DFT-LDA gives the (10-10) surface of hexagonal YH3O3 (P63/m) (10.8 Å film) (remark: doubtful: the cell isn't fully relaxed) a computed minimum direct energy gap of 4.030 eV.
DFT-LDA gives a neutral Mn vacancy in MnRh (#221) (simulation box of 32 atoms) an electronic density of states near the Fermi level (within about 0.4 eV) of 0.947 states/eV per atom, a spin polarization around the Fermi energy of 58.50 %, a cell spin magnetic moment of 57.58 Bohr magnetons and a max. atomic spin moment ms of 3.242 Bohr magnetons.
GAM gives a (11-20)-oriented K₂PdNiH₆ surface (#164) (11.2 Å slab) an electronic density of states near the Fermi level (within about 0.2 eV) of 0.072 states/eV per atom.
DFT (r2SCAN) gives a (11-20)-oriented ScAuGa surface (#194) (4.4 Å slab) an electronic density of states near the Fermi level (within about 0.2 eV) of 0.796 states/eV per atom.
DFT (PBEsol) predicts that In incorporated on the Cu sublattice in Pt₂CuAl (#123) (doped with 25% indium) has an electronic density of states near the Fermi level (within about 0.4 eV) of 0.241 states/eV per atom.
hybrid DFT (HSE06) gives Ti₂Ni₂InSb (#122) a volume per atom of 17.0 A^3/atom.
DFT (PBEsol) gives a (11-20)-oriented VMoN₂ surface (#187) (4.2 Å slab) an electronic density of states near the Fermi level (within about 0.2 eV) of 0.779 states/eV per atom.
EAM (force field) gives MoPt₂Ag (#123) a compression modulus of 156 GPa.
SOGGA gives a nanosheet of Hf₂Ti₂SnS₁₀ (#12) (1L) an electron affinity of 5.61 eV.
DFT (PBEsol) predicts that Hf₂Au₃ (#129) has an electronic density of states near the Fermi level (within about 0.2 eV) of 0.356 states/eV per atom.
optB86b-vdW gives the (110) surface of Ni2AuCu (P4mm) (7.7 Å film) an electronic density of states near the Fermi level (within about 0.2 eV) of 1.217 states/eV per atom, a spin polarization around the Fermi energy of -63.62 % and a max. atomic spin moment ms of 0.567 Bohr magnetons.
DFT-LDA gives a (001)-oriented ScCr₂Te₄ surface (#12) (18.4 Å slab) an electronic density of states near the Fermi level (within about 0.2 eV) of 0.589 states/eV per atom, a spin polarization around the Fermi energy of 48.80 % and a max. atomic spin moment ms of 3.558 Bohr magnetons.
hybrid DFT (HSE06) predicts that Fe₅Rh₃ (#229) (remark: doubtful: it includes the strain energy of another functional's geometry) has a formation enthalpy of -0.45 eV/atom.
DFT (r2SCAN) gives a neutral Pt vacancy in Nb₂PtGa₃ (#194) (simulation box of 36 atoms) an electronic density of states near the Fermi level (within about 0.4 eV) of 0.384 states/eV per atom.
hybrid DFT (HSE06) predicts that Mg₂CdZn₂O₅ (#166) has a computed largest energy gap near the Fermi level of 3.215 eV and a computed E_LUMO − E_HOMO of 3.215 eV.
r2SCAN+rVV10 gives a (0001)-oriented Nb₂Mo₃ surface (#166) (9.2 Å slab) a vacuum work function of 3.97 eV.